compound  symmetry  theory  result
ZnAl5  Amm2, No. 38  r²SCAN  average QTAIM atomic volume of Zn 16.9 Å^3; average QTAIM atomic volume of Al 15.6 Å^3
Ba3Hf2VO9  C2/m  r²SCAN+U shifted to the HSE06 gap  direct optical absorption onset E_onset at 1 μm⁻¹ 4.06 eV; calculated blueshift of the absorption onset from the bandgap 1.36 eV; direct optical absorption onset E_onset at 10 μm⁻¹ 4.41 eV; α_dir(589 nm) 0.00 per μm; photovoltaic efficiency limit of a 0.5 μm film from direct optical transitions 0.4 %
La2RhAu3Al4  P-4m2, No. 115  r²SCAN  ε″ (interband, 0.5 eV) 71; ε″ (interband, 0.75 eV) 48; ε″ (interband, 1 eV) 33; ε″ (interband, 1.25 eV) 25; ε″ (interband, 1.5 eV) 17; ε″ (interband, 2 eV) 13
Pd6GeSb  P4/mmm  r²SCAN  intraband plasma frequency 3.67 eV; √⟨v_F²⟩ 4.57 ×10⁵ m/s; product of electrical resistivity ρ and carrier mean free path λ 17.8 ×10⁻¹⁶ Ω m²; ωp,min 3.49 eV; maximum plasma energy ħω_p 3.76 eV; resistivity–mean free path product along the best axis 16.6 ×10⁻¹⁶ Ω m²
Fr2RbMnO4  Imm2, No. 44  r²SCAN+U  energy above hull (E_hull) 17 meV per atom; volumetric mass density 5.66 g/cm^3; formation energy with SOC -1.715 eV per atom
Ca3La4  I4/mmm, No. 139  r²SCAN  nearest-neighbour La–La distance 3.68 Å; nearest-neighbour Ca–Ca distance 3.82 Å
Cs3Rb2AtO6  C2/m, No. 12  HSE  calculated smallest valence-to-conduction band separation at the same k-point 2.61 eV; calculated energy gap including spin-orbit interaction 2.65 eV; calculated lowest direct energy gap with spin–orbit effects 2.65 eV
Y8GeTe4S3  R-3m  r²SCAN+rVV10  calculated energy gap including spin-orbit interaction 0.00 eV
SrMgPdSn2  I-4m2, No. 119  r²SCAN  ratio of absorption cross-section to particle volume for a small sphere suspended in water at wavelengths of 400 to 700 nm 18 μm²/μm³; ratio of absorption cross-section to particle volume for a small sphere suspended in water at wavelengths of 700 to 1350 nm 10 μm²/μm³
YHfPd4Al2  P-6m2, No. 187  r²SCAN  average net Bader charge per Y atom 1.78 e; average net Bader charge per Hf atom 1.81 e; average net Bader charge per Pd atom -1.67 e; average net Bader charge per Al atom 1.55 e
Y2In3Sn3  Pmmm, No. 47  r²SCAN  electric field gradient Vzz at Y -0.49 ×10²¹ V/m²; electric field gradient asymmetry η at the yttrium nucleus 0.36
KCuPuS3  Cmcm, No. 63  r²SCAN  11 component of the elastic stiffness tensor in Voigt notation 99.3 GPa; 12 component of the elastic stiffness tensor in Voigt notation 17.7 GPa; 13 component of the elastic stiffness tensor in Voigt notation 13.8 GPa; 22 component of the elastic stiffness tensor in Voigt notation 39.0 GPa; 23 component of the elastic stiffness tensor in Voigt notation 14.9 GPa; 33 component of the elastic stiffness tensor in Voigt notation 114 GPa